Ba$_{2}$CuGeSi$_{2}$ [Fmmm, orthorhombic] was studied in r²SCAN, where its reflectance at 450 nm equals 39 %, its reflectance at 550 nm equals 43 %, its reflectance at 633 nm equals 40 % and its reflectance at 650 nm equals 39 %.